Simulation summary

Calculations on a two-dimensional crystal of HfSSe (strained +0.8% along both in-plane axes) with PW91 (remark: doubtful) yield an ionization potential of 6.0 eV.
With DFT (PBEsol), we obtain for CuGa2SiN4 (P-6m2) (+2.25% (0001) biaxial strain, out-of-plane dimension fixed) a density of states within about 0.2 eV of the Fermi energy of 0.193 states/eV per atom, a strain energy Es of 17.47 meV atom⁻¹ and an avg. in-plane stress (+ = tension) of 11.55 GPa.
With DFT (PBE), we obtain for MnNiH4 (Cmmm) a softest optical mode frequency at q = 0 (negative if unstable) of 106.6 1/cm.
Calculations on Al3P2As (P3m1) with PW91 yield a conduction-band effective mass of 0.32 mₑ.
Calculations on a two-dimensional crystal of SnGeSSe with DFT (PBEsol) yield a conduction-band effective mass of 0.21 mₑ.
With r2SCAN meta-GGA, we obtain for WMoGe2Si2 (Amm2) (+3% (001) biaxial strain) a calculated Eg of 0.0 eV.
With PET-OMat-S (machine-learned potential), we obtain for InBN2 (P-4m2) a modulus of rigidity (Hill average) of 104.9 GPa, a Young's modulus (Voigt–Reuss–Hill average) of 267.6 GPa, a single-crystal elastic constant C11 of 350.9 GPa, a single-crystal elastic constant C12 of 76.82 GPa, a single-crystal elastic constant C13 of 139.8 GPa and a single-crystal elastic constant C33 of 387.6 GPa.
Calculations on WNbCo6 (P-6m2) with DFT (PBEsol) yield a density of states within about 0.2 eV of the Fermi energy of 0.969 states/eV per atom and a max. atomic spin moment ms of 0.000 Bohr magnetons.
Calculations on Sc2InYN4 (Cmmm) with PET-OMat-S (machine-learned potential) yield a softest optical mode frequency at q = 0 (negative if unstable) of 112.5 1/cm.
Calculations on GaAlAsSb (P3m1) (cell parameters taken from GaAlPSb) with PET-OMat-S (machine-learned potential) yield an incompressibility of 70 GPa.
Calculations on GeSi7 (R3) (-4.5% (0001) biaxial strain) with DFT (PBEsol) yield a lattice parameter a of 8.989 angstrom, a unit-cell parameter c of 5.918 angstrom, a ρ of 3.238 g/cm³, a ⟨dNN⟩ of 2.328 angstrom, a shortest Ge nearest-neighbour distance of 2.361 angstrom and a d_max from Ge to its first coordination shell of 2.394 angstrom.
With PET-OMat-S (machine-learned potential), we obtain for cubic tungsten(VI) oxide a modulus of rigidity (Hill average) of 125.2 GPa, a Young's modulus (Voigt–Reuss–Hill average) of 315.7 GPa, a total energy with respect to the P6/mmm structure of -2.96 meV atom⁻¹, a ν (Hill average) of 0.261, an isotropic aggregate VP of 7.591 km/s and a transverse elastic wave velocity in the polycrystal of 4.321 km/s.
With DFT (PBEsol), we obtain for Ta2VC3 (P-3m1) a density of states within about 0.2 eV of the Fermi energy of 0.400 states/eV per atom.
With PBE+U, we obtain for Li5V2O6 (Cc) a net spin moment of 0.0 μ_B/atom.
Calculations on Mo2STe3 (P-3m1) with DFT-LDA yield a V/N of 22 A^3/atom.
With DFT (PBE), we obtain for ZrTiMo2Si4 (Pmm2) a formation energy per atom of -0.3 eV per atom.